Computed values

[rev-vdW-DF2] Co(PF3)2 adsorbed on Si-terminated CoSi2(111): net Bader charge on the adsorbate = -0.17 e, work function change on adsorption (one adsorbate per 1.12 nm²) = 0.13 eV, highest harmonic wavenumber of the adsorbate = 846 cm-1
[rev-vdW-DF2] cyclo[CCHCHCHCH] adsorbed on Rh(111) precovered with 9.9 O per nm², supercell area of 1.01 nm² (remark: the layer rearranges into a higher form than its reference, and a lower one may exist; the search may have missed a lower arrangement of the layer): net Bader charge on the adsorbate = -0.02 e, work function change on adsorption = -0.97 eV, highest harmonic wavenumber of the adsorbate = 3117 cm-1
[rev-vdW-DF2] CHCHCHCHC adsorbed on N/Ti-terminated TiN(100): net Bader charge on the adsorbate = -0.75 e, work function change on adsorption (one adsorbate per 1.07 nm²) = 0.53 eV, highest harmonic wavenumber of the adsorbate = 3040 cm-1
[r2SCAN+rVV10] AlMe2Cl adsorbed on graphite(0001), molecular adsorption, coverage 0.77 nm⁻²: net Bader charge on the adsorbate = -0.01 e, work function change on adsorption = 0.24 eV
[rev-vdW-DF2] CH2C adsorbed on Si-terminated MnP-type RhSi(011) (axes b < a < c): net Bader charge on the adsorbate = -1.51 e, work function change on adsorption (one adsorbate per 1.58 nm²) = -0.16 eV, highest harmonic wavenumber of the adsorbate = 2997 cm-1
[rev-vdW-DF2] BO adsorbate on Mo(110): net Bader charge on the adsorbate = -0.92 e, work function change on adsorption (one adsorbate per 1.12 nm²) = 0.13 eV, highest harmonic wavenumber of the adsorbate = 1285 cm-1
[r2SCAN+rVV10] Si2Cl6 adsorbed on dried amorphous SiO2, with strained, exposed Si and 1.4 free OH per nm², coverage 0.69 per nm², intact (remark: one small patch, and a learned potential made the glass; the surface is metastable, as it has a lower form; at best metastable, as a reacted form is lower in r2SCAN+rVV10): net Bader charge on the adsorbate = 0.03 e, vacuum level shift on adsorption = -0.01 eV
[r2SCAN+rVV10] AsH3 on the Ge(100)-(2×1):Cl surface, one Cl on every dimer atom, molecular adsorption, coverage 0.78 nm⁻²: net Bader charge on the adsorbate = 0.02 e, vacuum level shift on adsorption = -0.01 eV
[r2SCAN+rVV10] SiCl4 on an initially clean (100) surface of NiO, molecular adsorption, coverage 0.73 nm⁻² (remark: no Hubbard U): net Bader charge on the adsorbate = 0.15 e, vacuum level shift on adsorption = 0.49 eV, magnitude of the adsorbate's Hirshfeld spin moment = 0.00 μB
[rev-vdW-DF2] Ni(Me-amd) adsorbed on Al/Ni-terminated NiAl(110), Me-amd: N,N'-dimethylacetamidinate: net Bader charge on the adsorbate = -1.01 e, work function change on adsorption (one adsorbate per 0.94 nm²) = -1.39 eV, highest harmonic wavenumber of the adsorbate = 3064 cm-1
[rev-vdW-DF2] Si(CH3)2 adsorbate on Ni(111): net Bader charge on the adsorbate = 0.48 e, work function change on adsorption (one adsorbate per 0.85 nm²) = -0.69 eV, highest harmonic wavenumber of the adsorbate = 2994 cm-1
[rev-vdW-DF2] CH3C(CH)CH2 on Si-terminated Mo3Si(110): net Bader charge on the adsorbate = -1.41 e, work function change on adsorption (one adsorbate per 1.35 nm²) = -0.50 eV, highest harmonic wavenumber of the adsorbate = 3027 cm-1